First-principles data

Task: estimate the r2SCAN+rVV10 result for the reaction SiH3CH3(g) → SiH3* + CH3* (dissociative adsorption) at neighbouring atoms of two dimers in one row (bare Si and bare Si) on otherwise H-covered Si(001)-2×1 (2.36 nm² cell).
Answer: ZPE correction to the activation barrier, relative to the adsorbed state -0.03 eV, zero-point energy correction to the transition-state energy relative to the separated reactants -0.02 eV, ZPE correction to the adsorption energy of the unreacted adsorbed state 0.01 eV and change in zero-point energy from the separated reactants to the product 0.03 eV

Q: What does r2SCAN+rVV10 give for the reaction O-SiH(NMe2)2* + H → O-SiH(NMe2)(NMeCH2)* + H2 (hydrogen abstraction by a radical; following O-H* + SiH(NMe2)3 → O-SiH(NMe2)2* + HNMe2; the grafted Si is bonded to one O of the surface) on α-cristobalite SiO2(101) with 4.9 single silanols per nm² (1.63 nm² cell)?
A: The ZPE correction to the activation barrier, relative to the adsorbed state is -0.08 eV, the zero-point energy correction to the transition-state energy relative to the separated reactants is -0.07 eV, the ZPE correction to the adsorption energy of the unreacted adsorbed state is 0.01 eV and the change in the reaction energy on including ZPE, for separated reactants going to separated products is -0.11 eV.